FeMnTe2, atomically thin sheet, +2% in-plane uniaxial strain perpendicular to the shortest lattice vector by DFT (PBEsol) => magnetic moment per atom 0.9 μB per atom
LiVOF3 (P21) by PBE+U => magnetic moment per atom 0.2 μB per atom
WTiV2O8 (C2/m), +1.5% uniaxial strain along [100] by DFT (PBE) => magnetic moment per atom 0.3 μB per atom
MnGeO4 (Cmmm, no. 65), +2% equibiaxial strain in (001), other strain components zero by DFT (PBE) => magnetic moment per atom 0.0 μB per atom
TiNiSi-type CoMnSi by DFT (PBEsol) => magnetic moment per atom 1.1 μB per atom
NbFeSn2O6 (P4/mmm, no. 123) by DFT (PBEsol) => magnetic moment per atom 0.3 μB per atom
NiW2BP2 (C2/m, no. 12) by DFT (PBE) => magnetic moment per atom 0.0 μB per atom
Cr3TaO8 (Pc, no. 7) by DFT (r2SCAN) => magnetic moment per atom 0.6 μB per atom
ZnCoOS (P3m1, no. 156) by LDA+U => magnetic moment per atom 0.7 μB per atom
1T-CrSe2 by hybrid DFT (HSE06) => magnetic moment per atom 0.8 μB per atom
Fe4Co3Pd (Im-3m) by DFT (PBEsol) => magnetic moment per atom 2.1 μB per atom
VPt2Se6 (P-3m1), on the lattice of VSn2Se6 by DFT (PBEsol) => magnetic moment per atom 0.1 μB per atom
CrZrN2 (P4/mmm, no. 123), lattice fixed to that of ZrTiN2 by DFT (r2SCAN) => magnetic moment per atom 0.8 μB per atom
Ca2Cr2O5 (Pbam) by DFT (PBEsol) (remark: not the ground state) => magnetic moment per atom 0.7 μB per atom
CoRu7 (Pmmm, no. 47), +2.4% equibiaxial strain in (001), other strain components zero by DFT (PBE) => magnetic moment per atom 0.2 μB per atom
KCr3O8 (C2/m), spins ferromagnetic by DFT (PBE) => magnetic moment per atom 0.2 μB per atom